Simulation summary

Within HISS + one-dimensional multiphonon theory with HSE06 coupling, a substitutional Bi impurity at the Si site in beta-N₄Si₃ in P6₃/m (total magnetization (μB): 1 for q = 0, 0 for q = -1, metastable minimum for q = 0) (remark: it has rearranged away from the named sites; one charge is never the lowest (negative U); other routes probably dominate; near or past the s-wave limit, so it only shows fast capture; such values missed their lab check badly, and real capture can be far faster) is found to have a direct MPE hole capture cross section at room temperature (initial charge -1) of 1.6e-16 cm².
cyclo[C(CH₂CH₃)(O)CHCHCHCHCH]* → cyclo[C(CH₂CH₃)(O)CCHCHCHCH]* + H* on Mo(321) was studied in harmonic transition-state theory on RPBE//rev-vdW-DF2, where its log10(k_1/s⁻¹), forward step, T = 200 °C equals 4.5, its log10(k_1/s⁻¹), forward step, T = 300 °C equals 6.0, its log10(k_1/s⁻¹), forward step, T = 400 °C equals 7.1 and its log10 of the reverse rate constant in s⁻¹ at 300 °C, per site at unit coverages equals 6.1.
Within ωB97M-V without VV10//ωB97X-D3(BJ), gaseous NOI (name: iodooxonitrogen) is found to have a total dipole moment of 1.69 D.
Within rev-vdW-DF2, an adlayer of Cp on Ru(0001) (1.59 nm² cell) (remark: not checked against measurements) is found to have an average formation energy per adsorbate with respect to CH₄ and H₂ gases, 0.6 adsorbates/nm² of 3.54 eV, an average formation energy per adsorbate with respect to CH₄ and H₂ gases, 1.3 adsorbates/nm² of 3.57 eV, an average formation energy per adsorbate with respect to CH₄ and H₂ gases, 1.9 adsorbates/nm² of 3.65 eV, an average formation energy per adsorbate with respect to CH₄ and H₂ gases, 2.5 adsorbates/nm² of 3.74 eV, an average formation energy per adsorbate with respect to CH₄ and H₂ gases, 3.1 adsorbates/nm² of 4.02 eV and an average formation energy per adsorbate with respect to CH₄ and H₂ gases, 4.4 adsorbates/nm² of 4.73 eV.
the gas-phase dissociative electron attachment e⁻ + SnCpCl3 → SnCl3 + Cp⁻ was studied in ωB97M-V//ωB97X-D3(BJ) (remark: not checked against measurements), where its reaction threshold energy from thermochemistry at 0 K equals 0.41 eV.
the gas-phase dissociation YH(NHMe)2 → YH(NHMe) + NHMe was studied in ωB97M-V//ωB97X-D3(BJ) (remark: not checked against measurements), where its energy required to break the bond at T = 0 K equals 3.96 eV.
A C atom (bonded to H and 2 C, and to Ti of the surface) of intact adsorbed pyridine on bare C54-TiSi2(001) (coverage 0.64 per nm²) was studied in r²SCAN ΔSCF on r²SCAN+rVV10 geometries (remark: not checked against measurements; the thin slab distorts; the surface is metastable, as it has a lower form), where its core-level C 1s binding-energy shift (relative to C bonded to H and 2 C in gaseous pyridine, 1.39 and 1.39 Å from its heavy neighbours, after adding the adsorbate-free surface's work function) equals -2.96 eV, its initial-state part of the C 1s shift (relative to C bonded to H and 2 C in gaseous pyridine, 1.39 and 1.39 Å from its heavy neighbours, after adding the adsorbate-free surface's work function) equals 0.27 eV and its final-state (screening) part of the C 1s shift (relative to C bonded to H and 2 C in gaseous pyridine, 1.39 and 1.39 Å from its heavy neighbours, after adding the adsorbate-free surface's work function) equals -3.23 eV.
Interstitial H next to interstitial O in monoclinic ZrO2 in P21/c (charge 0, spin 1/2, about C1 symmetry, nucleus: Zr with 8 O at 2.10 to 2.40 Å, 2.21 Å from the atom with the most spin) was studied in PBEsol on HSE06 geometries (remark: this charge is never the stable one; the sign means little, as η is near 1), where its C_Q(⁹¹Zr) equals -32.6 MHz.